HI on EtCp-precovered Ru(0001) (1.9 EtCp/nm²) (surface cell area 1.59 nm²) was studied in rev-vdW-DF2 (remark: this method missed its lab check on clean surfaces), where its adsorption energy E_ads (negative = bound) equals -0.69 eV.
Ca incorporated on the Al sublattice in ordered In0.125Al0.875N [Cm, monoclinic] (ordered alloy, Wyckoff position 2a, coordinated by 4 N at an average distance of 1.91 Å) was studied in DD-RSH-CAM (remark: a further charge may be stable; this method missed its lab check), where its maximum stable charge state, q_max equals 1 e.
Within transition-state theory with Eckart tunneling on ωB97M-V//ωB97X-D3(BJ), the homogeneous gas-phase protolytic reaction between SiBr4 and (CH3)3CNH2 producing SiBr3NHC(CH3)3 and HBr (remark: this method missed its lab check on rates) is found to have a log10(k∞/k_coll) at 100 °C of -11.1, a log10(k∞/k_coll) at 200 °C of -10.1, a log10(k∞/k_coll) at 300 °C of -9.4 and a log10(k∞/k_coll) at 400 °C of -8.9.
Within rev-vdW-DF2//r²SCAN+rVV10, the etch step (*N)2(*NH)SiF + HF(g) + NH3(g) → (*N)(*NH)SiF2 + *NH + NH3(g) (HF breaking the Si-N back bond (to *N), with NH3 as the proton's relay) on NH2/NH-terminated β-Si3N4(0001) (6.0 and 6.0 nm⁻², respectively) (1.50 nm² surface cell) (remark: r2SCAN+rVV10 missed its lab check on barriers; a better way to the gas may need less; a higher saddle may lie on the way; the saddle covers only a later part of the step) is found to have an overall energy barrier, desorption included (largest energy rise from any state to any later state) of 1.40 eV.
Pt incorporated on the Sn sublattice in rutile stannic oxide (charge +1, spin 1/2, about D2h symmetry, nucleus: Sn with 6 O at 2.06 to 2.07 Å, 5.87 Å from the atom with the most spin, mean of 4 alike) was studied in PBEsol on HSE06 geometries (remark: the isotropic part lacks core polarization), where its isotropic component of the tin-119 hyperfine tensor equals 4.08 MHz and its A_dip(¹¹⁹Sn) (A∥ = A_iso + 2A_dip) equals -0.05 MHz.
Within TASK, a Ga vacancy near the interface of amorphous HfO2 on amorphous InGaZnO4 (1.0 Å into the a-InGaZnO4 from interface 1) (remark: one site in one model; a metastable level in HSE06; the defect moves or rebonds away from this site; the same calculation in HSE06 missed its lab check) is found to have a thermodynamic transition level ε(-2/-3) relative to the valence band maximum of amorphous InGaZnO4 of 1.08 eV.
Within HSE06-D3(BJ), the band of the O-H stretch of OH bonded to Si (one mode per cell) at the reacting site after the step O-HfCl3* + H2O2 → O-HfCl2(OOH)* + HCl (earlier: HfCl4 binds at O-H and loses Cl as HCl) on α-cristobalite SiO2(101) with 4.9 single silanols per nm² (1.6 nm² cell) (remark: not checked against measurements; the product may have lower forms) is found to have an IR intensity per cell with the field normal to the surface of 6.1 km/mol.
wurtzite AlN with Ca on 16.7% of the cation sites and Zr on 16.7% of the cation sites ((0001) film at -2% biaxial strain, one quasi-random Al32Ca8Zr8N48 cell, uniform polarization reversal through the layered hexagonal structure) was studied in r2SCAN meta-GGA (remark: the same calculation in r2SCAN+rVV10 missed its lab check; real films switch at far lower fields), where its intrinsic Ec from the steepest slope of the path (forward) equals 34.6 MV/cm and its homogeneous-switching coercive field from the path's steepest slope, backward equals 36.3 MV/cm.
A Zn atom (neighbours O at 1.98, 2.02 and 2.04 Å; H at 1.70 Å; nearest metal Zn at 2.92 Å; 1.7 Å from the defect) at an O vacancy holding one H (charge +1; as H on metal; the missing O was bonded to 2 In and 2 Zn; nearest metals In at 1.9 Å, Zn at 2.0 Å, Zn at 2.4 Å, In at 2.6 Å and Ga at 3.5 Å) in amorphous In-Ga-Zn-O (In:Ga:Zn = 5:1:3) was studied in LAK ΔSCF on r²SCAN geometries (remark: not checked against measurements; a learned potential made the glass; without the cell's charged background, about 0.2 eV higher per unit of positive charge), where its core-electron binding energy shift ΔCEBE of Zn 2p from the Zn mean in the defect-free film equals 0.76 eV.
A Ga atom (bonded to 4 O; 3.11 Å from the defect) at interstitial H (charge +1; as a hydroxyl; nearest metals Ga at 2.3 Å, Ga at 2.4 Å, Zn at 2.5 Å, Zn at 2.9 Å and Ga at 3.1 Å) in amorphous In-Ga-Zn-O (In:Ga:Zn = 1:3:2) was studied in r2SCAN meta-GGA (remark: not checked against measurements; a learned potential made the glass; includes a lasting rearrangement of the glass; without the cell's charged background, about 0.2 eV higher per unit of positive charge; with the core hole its sign may differ), where its ΔEB(Ga 1s, initial state) with respect to the pristine-film Ga average equals -0.04 eV and its Ga 1s binding energy shift in the initial-state approximation, relative to the same atom without the defect equals 0.11 eV.
the step Al(N,N'-dimethylacetamidinate)(C2H5)2* → Al(C2H5)2* + N,N'-dimethylacetamidinate* on Al-terminated NiAl(100) (Me-amd: N,N'-dimethylacetamidinate) was studied in r²SCAN+rVV10//rev-vdW-DF2 (remark: the same calculation in rev-vdW-DF2 missed its lab check), where its ETS relative to the gas-phase reactant equals -2.66 eV.
the abstraction reaction YCl3 + SiCl3 → YCl2 + SiCl4 in the gas phase was studied in transition-state theory with Eckart tunneling on CCSD(T)//ωB97X-D3(BJ) (remark: not checked against measurements; in ωB97M-V at 300 °C it's limited by the products' separation, so only an upper bound; overstated, as the saddle lies below the reactants; its basis overbinds saddles with such heavy atoms, so the barrier is probably too low), where its log₁₀ of the rate coefficient in cm³ molecule⁻¹ s⁻¹ at 100 °C in the high-pressure limit equals -18.7, its log₁₀ of the rate coefficient in cm³ molecule⁻¹ s⁻¹ at 200 °C in the high-pressure limit equals -16.9, its log₁₀ of the rate coefficient in cm³ molecule⁻¹ s⁻¹ at 300 °C in the high-pressure limit equals -15.7 and its log₁₀ of the rate coefficient in cm³ molecule⁻¹ s⁻¹ at 400 °C in the high-pressure limit equals -14.8.
Within optB88-vdW//rev-vdW-DF2, the reaction CH3CCHCCH3* → CH3CCHCCH2* + H* on Al-terminated Ni2Al3(10-11) (remark: not checked against measurements) is found to have a ΔE of reaction with adsorbates at infinite separation of 0.02 eV.
Within rev-vdW-DF2, SiF4 adsorbed on the Ir(100) surface (remark: this method missed its lab check on binding energies) is found to have a free energy of adsorption with harmonic vibrational contributions at 200 °C and 10 Pa of 0.87 eV, a free energy of adsorption with harmonic vibrational contributions at 300 °C and 10 Pa of 1.07 eV and a free energy of adsorption with harmonic vibrational contributions at 400 °C and 10 Pa of 1.28 eV.
The O vacancy in m-zirconium oxide (threefold-coordinated O site, +2 charge state, free-carrier scattering neglected, defect concentration 1×10²⁰ cm⁻³, directionally averaged) was studied in HSE06 (partly with r²SCAN force constants) + T-matrix and Boltzmann transport (remark: the same calculation in r2SCAN missed its lab check on dopants that give free carriers; the defect's scattering is probably a little low; the host's anharmonic force constants fit less well than usual; a lower structure may have been missed; this charge state may not be the stable one), where its κph at T = 200 K equals 12.9 W/m-K.
Within ωB97M-V//ωB97X-D3(BJ), the gas-phase ion-pair formation e⁻ + SbH2(NHtBu) → SbH(NHtBu)⁺ + H⁻ + e⁻ (remark: not checked against measurements) is found to have a 0 K thermochemical limit for the reaction of 8.62 eV.
Within HSE06-D3(BJ)//r²SCAN+rVV10, the reaction La* + 3 Cl* + 3 Htfac(g) → La vacancy + La(tfac)3(g) + 3 HCl(g) (tfac = trifluoroacetylacetonate) at a top La atom (originally bonded to 8 Cl) on (10-10) LaCl3 (1.96 nm² surface cell) (remark: r2SCAN+rVV10 missed its lab check on which materials etch) is found to have a ΔE_rxn per atom removed (overall reaction) of 4.11 eV.
Within optB86b-vdW, a 3-layer stack of α-In2Se3-type Ga2Se3 (fourfold side down) in AbBcA BcCaB CaAbC stacking (stacking listed bottom to top, anions in uppercase) (remark: not checked against measurements; rough, as the gap is nearly or fully closed; sensitive to the choice of valence shells) is found to have a vertical distance between the adjacent surface atomic planes of layers 1 and 2, counted from the bottom of 3.102 Å and a vertical distance between the adjacent surface atomic planes of layers 2 and 3, counted from the bottom of 3.101 Å.
A Ga atom (with a share of the trapped electrons; neighbours O at 1.88, 1.91, 1.95 and 2.11 Å; nearest metal Ga at 2.49 Å; 2.09 Å from the defect) at an O vacancy holding one H (charge -1; as H on metal; the missing O was bonded to 2 In and 2 Ga; nearest metals In at 1.9 Å, Ga at 2.1 Å, In at 2.2 Å, Ga at 2.3 Å and Ga at 3.4 Å) in indium gallium oxide (amorphous, 2 In per 1 Ga) was studied in r2SCAN meta-GGA (remark: a learned potential made the glass; it may ionize in a larger cell; metals trap two of the electrons, and in HSE06 such forms are almost never as stable as charge +1; includes a lasting rearrangement of the glass), where its defect-induced increase in the s-electron population of the atom's sphere equals 0.07.
praseodymium-doped HfO2, antipolar orthorhombic phase (Pbca), 12.5% of cation sites doped, 3.12% of oxygen sites vacant as compensation (zero stress, one Hf28Pr4O62 special quasirandom structure (SQS)) was studied in HSE06 on r²SCAN+rVV10 geometries (remark: not checked against measurements; the polar phase is strongly distorted), where its total energy relative to the ferroelectric orthorhombic phase (Pca21) equals 1.0 meV per formula unit.
the product complex of the gas-phase protolysis Ni(CH2CHCH2)Cp + HBr → Ni(CH2CHCH2)Br + CpH (spin multiplicity 1) was studied in PBE0-D3(BJ)//ωB97X-D3(BJ) (remark: not checked against measurements), where its relative enthalpy at 298 K (vs. separated reactants) equals -57.0 kJ/mol.
A complex of a vacancy on the P sublattice and Sn incorporated on the In sublattice in indium(III) phosphide (InP) (charge +1, spin 1/2, about Cs symmetry, nucleus: P with 3 In at 2.57 Å and 1 Sn at 2.61 Å, 4.83 Å from the atom with the most spin) was studied in PBEsol on HSE06 geometries (remark: this charge is never the stable one; the isotropic part lacks core polarization; in a test radical the isotropic part was over 25% off the all-electron value), where its isotropic ³¹P hyperfine coupling constant equals 81.6 MHz and its ³¹P anisotropic hyperfine coupling constant b (A∥ = a + 2b) equals 8.66 MHz.
Within HSE06 on r²SCAN geometries, an O vacancy holding one H (charge 0; as H on metal; the missing O was bonded to 3 Ga; nearest metals Ga at 1.7 Å, Ga at 1.9 Å, Ga at 2.3 Å, Zn at 3.4 Å and Zn at 3.7 Å) in gallium zinc oxide (amorphous, 1 Ga per 2 Zn) (remark: not checked against measurements; a learned potential made the glass; it may ionize in a larger cell; this form is never the stable one in HSE06) is found to have a square root of the second central moment of the full EPR spectrum due to In, Ga and H hyperfine interactions of 131.2 mT, a standard deviation σ of the entire In, Ga and H hyperfine pattern in ESR after removing the nucleus with the largest contribution of 10.3 mT and a spin participation number divided by the number of atoms in the cell (N ≈ 160) of 0.029.
Within optB88-vdW//rev-vdW-DF2, CH3CH2CHC* → CH3CHCHC* + H* on the Mo/Si-terminated (110) surface of tetragonal MoSi2 (remark: the same calculation in rev-vdW-DF2 missed its lab check) is found to have an activation barrier relative to the adsorbed reactant of 0.73 eV.
Within r²SCAN+rVV10 with PBEsol's Born charges and ε∞, perovskite SrZrO3 with 1 Bi and 1 K for Sr per 8 formula units (most favorable arrangement found, cell and ions relaxed, space group P1, pseudo-cubic axes with a ≤ b ≤ c, monodomain fixed-strain response at 0 K) (remark: not checked against measurements; functionals give different space groups; the cell is polar, so this may be a frozen ferroelectric's response) is found to have a b-axis large-signal dielectric constant κ for a ±1 MV/cm field swing of 41.4, a change in b-axis polarization from 0 to 1 MV/cm, for the stiffer sign of the field of 3.45 μC cm⁻², an ESD at 1 MV/cm along b (stiffer bias polarity) of 1.71 J/cm³, a change in polarization on applying 1 MV/cm along the softer of the ±b directions of 3.70 μC cm⁻² and an energy-storage density W at E = 1 MV/cm (E ∥ b, softer polarity) of 1.88 J/cm³.
Within r2SCAN meta-GGA, an O atom (neighbours Ga at 1.87 Å (which has 4 O), Zn at 1.96 Å (4 O), In at 2.07 Å (4 O); 3.14 Å from the defect) at interstitial H (charge -1; as H on metal; nearest metals Zn at 1.9 Å, In at 1.9 Å, Zn at 2.2 Å, Zn at 2.5 Å and Zn at 3.2 Å) in amorphous In-Ga-Zn-O (In:Ga:Zn = 1:1:4) (remark: such values missed their lab check; a learned potential made the glass; usually not the lowest form at this charge; includes a lasting rearrangement of the glass) is found to have a C_Q(¹⁷O) of 4.90 MHz and an asymmetry parameter of the nuclear quadrupole interaction of 0.50.
Within HSE06 hybrid DFT, Li incorporated on the As sublattice in arsenic(III) selenide (As2Se3) [C2/m, monoclinic] (at the 4i position with 6 Se nearest neighbours at 2.68 Å on average) is found to have a nearest-neighbour Li–Se distance, charge state 0 of 2.60 Å, an off-center displacement of Li (charge state 0) of 0.37 Å, a nearest-neighbour Li–Se distance, charge state -2 of 2.61 Å and an off-center displacement of Li (charge state -2) of 0.08 Å.
Within harmonic transition-state theory on rev-vdW-DF2, the reaction Ni(CH3N(CH3)CH2CHN(CH3)CH3)* → Ni* + CH3N(CH3)CH2CHN(CH3)CH3* on Ni/Si-terminated NiSi(010) (axes b < a < c) (remark: this method missed its lab check on barriers) is found to have a log10 kf(200 °C) in s⁻¹ of 5.2, a log10 kf(300 °C) in s⁻¹ of 6.9, a log10 kf(400 °C) in s⁻¹ of 8.0 and a base-10 logarithm of the per-site reverse rate constant in s⁻¹ at 300 °C and unit coverages of 7.4.
An unsupported nanowire of diameter 1.02 nm with its axis along [110], made of tantalum mononitride (TaN) [Fm-3m, cubic] (24 atoms per unit cell, composition Ta12N12) was studied in r2SCAN meta-GGA (remark: magnetic here, unlike the bulk, perhaps spuriously), where its mean change in bond length after relaxation, relative to the as-cut structure equals -0.7 % and its max. NW cross-sectional width (nucleus to nucleus) equals 9.4 Å.
a bilayer of SnSSe (Se-Sn-S from the bottom) on GaSe in AbbA AbC stacking (atomic planes listed from the bottom, A/B/C for anions, layers strained to share one in-plane unit cell) was studied in optB86b-vdW (remark: not checked against measurements; sensitive to the choice of valence shells), where its stacking energy ΔE referenced to AbbA BcA equals 73.66 meV per unit cell and its vdW gap d_vdW (atomic plane to atomic plane) equals 3.802 Å.
An In atom (bonded to 6 O; 3.04 Å from the defect) at interstitial H (charge -1; as a hydroxyl; nearest metals In at 2.6 Å, Zn at 2.8 Å, In at 2.8 Å, In at 2.9 Å and In at 3.0 Å) in amorphous In-Ga-Zn-O (In:Ga:Zn = 3:1:1) was studied in r2SCAN meta-GGA (remark: such values missed their lab check, which had only other elements; a learned potential made the glass; it may ionize in a larger cell; metals trap two of the electrons, and in HSE06 such forms are almost never as stable as charge +1; includes a lasting rearrangement of the glass; the sign means little, as η is near 1), where its C_Q(¹¹⁵In) equals -130 MHz and its asymmetry parameter of the nuclear quadrupole interaction equals 0.92.
A complex of Zn incorporated on the Ga sublattice and Se incorporated on the As sublattice in gallium(III) arsenide (GaAs) (net charge 0 e) was studied in r2SCAN meta-GGA (remark: such values missed their lab check, which had only other elements; one k-point can split like atoms by about 0.3 eV), where its initial-state EB(defective) − EB(pristine) for Ga 2p, averaged over 3 atoms 3.2 Å from the defect center equals 0.37 eV, its initial-state EB(defective) − EB(pristine) for Ga 2p, averaged over 2 atoms 4.2 Å from the defect center equals -0.08 eV and its initial-state EB(defective) − EB(pristine) for Ga 2p, averaged over 3 atoms 5.0 Å from the defect center equals -0.10 eV.